Q: What does optB88-vdW//rev-vdW-DF2 give for the surface reaction CHCHCHO(ads) + O(ads) → CCHCHO(ads) + OH(ads) on Cu(111) (remark: not checked against measurements)?
A: The reaction energy E_rxn, non-interacting separate adsorbates is -0.19 eV.

Q: What does harmonic transition-state theory on rev-vdW-DF2 give for the reaction cyclo[CH(SiCl)CHCHCHCH]* → cyclo[CH(Si)CHCHCHCH]* + Cl* on Si/Ti-terminated C54-TiSi2(131) (axes a < b < c) (remark: this method missed its lab check on barriers; the barrier may be too low, as DFT didn't follow the whole path)?
A: The log10 of the rate constant of the forward reaction in s⁻¹ at 200 °C is 8.4, the log10 of the rate constant of the forward reaction in s⁻¹ at 300 °C is 9.2, the log10 of the rate constant of the forward reaction in s⁻¹ at 400 °C is 9.7 and the log10 of the site-normalized backward rate constant in s⁻¹ at unit coverages, 300 °C is 0.3.